H3PO4-mediated Si–N bond cleavage in the Si(NHSiH3)(OH)2-NHSiH3 cluster model of SiN_x in water, 3 further explicit waters, etchant at 1 mol/L, associative path by PBE0-D3(BJ)/SMD//B3LYP-D4 (remark: this method missed its lab check) => Gibbs free energy of the reactant complex relative to the separated reactants at 25 °C 13.3 kJ mol⁻¹, G(TS1) − G(separated reactants) for Si–O formation at 25 °C 41.2 kJ mol⁻¹, G(adduct intermediate) − G(separated reactants) at 25 °C 2.6 kJ mol⁻¹, relative free energy of TS2 at 25 °C (Si-N cleavage, separated reactants taken as zero) 18.2 kJ mol⁻¹, ΔG of the product complex vs. separated reactants (25 °C) -41.9 kJ mol⁻¹
zirconium trialuminide [I4/mmm, No. 139], (101) facet, outer planes as cut: Al/Al/Zr/Al at depths of 0.0/0.5/1.0/1.5 Å, axes: 4.0 × 4.0 × 17.3 Å by optB88-vdW//rev-vdW-DF2 (remark: not checked against measurements) => surface energy σ (at mid-range chemical potentials) 1.65 J m⁻²
ZB gallium monoarsenide, Al_i by r2SCAN with HSE06 band edges (remark: a charge may not be stable; a lower state may be missing; the guest may have taken a host atom's site; spin-orbit coupling matters here, and is left out; an unsure finite-size correction) => (3+/+) transition level above the valence band 0.12 eV, (3+/+) transition level below the conduction band 1.24 eV
F⁻-induced Ge–Si bond scission in the SiGe model cluster GeH(SiH3)2-SiH3 in water, 3 further explicit waters, etchant at 1 mol/L, direct path with no adduct by ωB97M-V/SMD//B3LYP-D4 (remark: this method missed its lab check) => electronic energy ΔE of the prereaction complex referenced to the free reactants -23.7 kJ mol⁻¹, electronic energy of the first transition state relative to the separated reactants (Ge-F forms, Ge-O forms and Ge-Si breaks) 114.0 kJ/mol, Eel(INT, bond broken, new group on the center) − Eel(separated reactants) 105.9 kJ mol⁻¹, ΔE(TS2, H transfer) relative to separated reactants 127.3 kJ mol⁻¹, Eel(product complex) − Eel(separated reactants) 7.6 kJ mol⁻¹
reaction cyclo[C(CF3)CHC(CF3)OSiHO]* → SiHOC(CF3)(CHC(CF3)(O))* on Ir(211) by harmonic transition-state theory on r2SCAN+rVV10//rev-vdW-DF2 (remark: the same calculation in rev-vdW-DF2 missed its lab check on barriers) => log10 k_fwd (s⁻¹) at 200 °C 5.7, log10 k_fwd (s⁻¹) at 300 °C 6.9, log10 k_fwd (s⁻¹) at 400 °C 7.8, log10(k_−1/s⁻¹), reverse step, T = 300 °C 9.4
orthorhombic-phase Hf0.5Zr0.5O2 layer contacted on both sides by W(001), with oxygen added at 6.0 atoms nm⁻², W atom (bonded to 2 O at 1.96 to 2.54 Å and 8 W at 2.68 to 3.30 Å; in the electrode's outer plane that the polarization points towards) in a stack by LAK ΔSCF on r2SCAN geometries (remark: atoms' shifts narrowly missed their lab check; one small model of the interface; the stack has a lower, rebuilt form) => W 4f7/2 core-level binding energy referenced to EF and calibrated against one experimental peak 31.33 eV, W 4f BE shift vs. the electrode-interior average 0.30 eV
Al(acac)(CH3) adsorbate on the (10-15) facet of ruthenium, acac: acetylacetonate by optB88-vdW//rev-vdW-DF2 (remark: the same calculation in rev-vdW-DF2 missed its lab check; some starts fell apart, so it may be short-lived) => ΔEf [Al(s), CH4(g), H2O(g), H2(g) reference] 0.94 eV
Mo native oxide, modeled as a-MoO3 with 4.1 OH/nm², reaction [C2H3O2]* + Ru(tmm)(CO)3 → [C2H3O2]Ru(tmm)(CO)2* + CO (Ru(tmm)(CO)3 = tricarbonyl(trimethylenemethane)ruthenium) at a full inhibitor layer of acetic acid (bound by AcOH + OH* → C2H3O2* + H2O; 4.1 per nm²), less one molecule per cell,, 1.46 nm² cell, gas at 10 Pa by transition-state theory on HSE06-D3(BJ)//r2SCAN+rVV10 (remark: not checked against measurements; a structure isn't fully relaxed; an unconfirmed saddle; one patch of a glass that a learned potential made; the reference layer relaxed to a lower form; with estimated vibrations) => log10 of the net turnover frequency in s⁻¹ at 150 °C, neglecting competing reactions -16.3, log10 of the net turnover frequency in s⁻¹ at 250 °C, neglecting competing reactions -13.3, log10 of the net turnover frequency in s⁻¹ at 350 °C, neglecting competing reactions -11.2
heavily doped Ge (Fd-3m) with Sb substituting for 1.56% of the host atoms (6.8×10²⁰ cm⁻³), periodic array of neutral dopants, at the undoped r2SCAN lattice, no spin-orbit coupling, conduction band edge taken at L by TASK on r2SCAN geometries (remark: not checked against measurements; the sampled k-points may miss some valleys) => Fermi level relative to the conduction band minimum 0.417 eV
gaseous CH3CH2SS by ωB97M-V//ωB97X-D3(BJ) (remark: not checked against measurements) => adiabatic electron affinity 1.73 eV
bare Cu2O(111) surface, ordered monolayer of the amine C18H39N (R-NH2 → RNH2*, R = octadecyl), 3.23 molecules per nm², 1 per cell by rev-vdW-DF2 (remark: not checked against measurements; a non-stoichiometric surface may be more stable; includes a rearrangement of the surface) => SAM formation energy per molecule vs the unfunctionalized surface and gas-phase precursor (negative if exothermic) -3.01 eV, monolayer formation energy per unit area from the uncoated surface and the gas (negative if favourable) -9.7 eV/nm²
4H-carborundum, Ag_C, on the 2b site with 4 Si neighbours at a mean 1.88 Å by r2SCAN (remark: the spin is unsure; this charge state isn't settled) => Ag local moment for q = +2 (PAW sphere) 0.12 Bohr magnetons
tetragonal (P42/nmc) phase of ZrO2 doped with Co on 9.38% of cation sites, with 4.69% of the O sites vacant for charge compensation, stress-free, one quasi-random Zr29Co3O61 cell by HSE06 (remark: the same calculation in r2SCAN+rVV10 missed its lab check; the tetragonal cell is distorted, and is tetragonal only on average) => mean static dielectric constant at fixed strain 33.5, lowest principal low-frequency permittivity at constant strain, electronic plus ionic 21.5, second-largest principal static permittivity at constant strain 33.9, largest principal static relative permittivity ε^S 45.2
a-InGaZnO4 (6.9 OH/nm²), reaction OH* + aniline → NHPh* + H2O, 1.16 nm² cell, gas at 10 Pa by transition-state theory on optB88-vdW//r2SCAN+rVV10 (remark: not checked against measurements; one patch of a glass that a learned potential made; other bonds change too; the slab has a lower form) => Arrhenius activation energy of the gaseous product's desorption step, 250 °C 0.89 eV, log10[k_des(product) (s⁻¹)] at 250 °C 8.6
the gas-phase dissociative ionization e⁻ + IrCl → Ir⁺ + Cl + 2 e⁻ by PBE0-D3(BJ)//ωB97X-D3(BJ) (remark: not checked against measurements; a ground state's spin is unsure) => thermodynamic threshold energy at 0 K 12.35 eV
gaseous BBr3(py), name: tribromo(pyridine)boron by ωB97M-V//ωB97X-D3(BJ) (remark: not checked against measurements) => VIE 9.18 eV, adiabatic ionisation potential (AIP) 8.69 eV, EA_vert 1.07 eV, adiabatic electron affinity 1.52 eV, vertical photodetachment energy of the anion 1.75 eV
IrAl(110), CsCl structure type, smooth bare surface, 101 Å² surface cell by LAK + Boltzmann transport (remark: the same calculation in r2SCAN missed its lab check on pure metals) => complement of the specularity parameter, 1 - p (0 for specular scattering) 0.285, resistivity size-effect coefficient per surface, Δρ × t, thick-film limit, average over current directions 13.90 μΩ cm nm, Δρ·d per surface, thick-film limit, I ∥ [001] 1.62 μΩ cm nm, Δρ·d per surface, thick-film limit, I ∥ [1-10] 26.55 μΩ cm nm, non-specularity 1 − p of electron scattering, unrelaxed geometry (0 if specular) 0.304, (ρ − ρ_bulk)·d per surface of a thick film in the fully diffuse limit 48.82 μΩ cm nm
Hf2NiP [P21/m, No. 11], r2SCAN structure, axes b < a < c by HSE06 + Boltzmann transport with a constant mean free path (remark: the same calculation in r2SCAN missed its lab check; a component's sign depends on the scattering that is assumed; so anisotropic that a polycrystal's value can lie far from the mean) => direction-averaged ordinary low-field Hall coefficient RH at 295 K (negative for electrons) 4.76 ×10⁻¹⁰ m³/C
La interstitial in a-Al2SiO5, charge +3, mean over cells by r2SCAN (remark: a learned potential made the glass) => Bader charge of La at the migration saddle point 2.17 e, total spin moment at the transition state (TS) of the hop 0 Bohr magnetons, nearest-neighbor distance of La at the transition state of migration 2.27 Å, E_strain(TS) of the amorphous host, migration 7.08 eV
amorphous indium gallium oxide with an atomic In:Ga ratio of 3:1, O atom (bonded to 4 In; 3.04 Å from the defect) at an O vacancy holding one H (charge -1; as H on metal; the missing O was bonded to 3 In and 1 Ga; nearest metals Ga at 1.3 Å, In at 1.7 Å, In at 2.6 Å, In at 2.6 Å and In at 3.7 Å) by LAK on r2SCAN geometries (remark: such values missed their lab check; a learned potential made the glass; metals trap two of the electrons, and in HSE06 such forms are almost never as stable as charge +1) => ¹⁷O C_Q 1.80 MHz
anatase titanium(IV) oxide, H_i, charge +1 by r2SCAN => atoms-in-molecules (AIM) charge of one oxygen atom 4.4 Å from the defect's center -1.15 e, average Bader charge of 2 Ti atoms 4.6 Å from the defect center 2.33 e
gas-phase reaction SiCl3(CH2CH2CH3) + Si(NH2)3 → SiCl2(CH2CH2CH3) + SiCl(NH2)3, second reactant: a molecular model of a K centre, which is a threefold Si with an unpaired electron; surface modeled: silicon nitride by ωB97M-V//ωB97X-D3(BJ) => Eckart tunneling correction factor for the highest transition state at 100 °C 1, Eckart tunneling correction factor for the highest transition state at 200 °C 1, Eckart tunneling correction factor for the highest transition state at 300 °C 1, Eckart tunneling correction factor for the highest transition state at 400 °C 1
gas-phase reaction Cr(iPr-amd)3 + H2O → Cr(OH)(iPr-amd)2 + HiPr-amd, iPr-amd: N,N'-diisopropylacetamidinato by PBE0-D3(BJ) => magnitude of the imaginary frequency at the transition state 139 cm⁻¹, O···H separation in the TS structure for the bond undergoing scission 1.001 Å, Cr···N separation in the TS structure for the bond undergoing scission 2.758 Å, forming N-H bond length in the transition state 1.645 Å, forming Cr-O bond length in the transition state 2.678 Å
dissociative (e,2e) reaction of gas-phase WFCl2 leading to neutral WCl2 and the F⁺ ion by B2GP-PLYP-D3(BJ)//ωB97X-D3(BJ) (remark: not checked against measurements; a ground state's spin is unsure) => thermodynamic threshold energy at 0 K 23.12 eV